Computed values

A (010)-oriented surface of Mg4MnTaN6 (magnesium manganese tantalum nitride) [Cm] was studied in DFT (r2SCAN), where its E_surf equals 1.33 J/m2.